HSE06 predicts that Nb5GaSn2 (C2/c) has an electronic DOS in a window of about ±0.4 eV centered on the Fermi energy of 0.477 states/eV per atom.

r²SCAN gives Ta substituting for Nb in Nb2VAu (P4/mmm) (6.25% Ta) an electronic DOS in a window of about ±0.4 eV centered on the Fermi energy of 0.907 states/eV per atom.

PBEsol gives a neutral Ir-on-Ca antisite in Sr2Ca6IrPd (Fm-3m) (40-atom cell) an electronic DOS in a window of about ±0.4 eV centered on the Fermi energy of 0.726 states/eV per atom.

TM gives a neutral vacant Au site (VAu) (next to 3 Ca, 1 Ga and 5 Mg) in Ca2Mg3Au2Ga (Cm) (48 atoms/cell) an electronic DOS in a window of about ±0.4 eV centered on the Fermi energy of 0.494 states/eV per atom.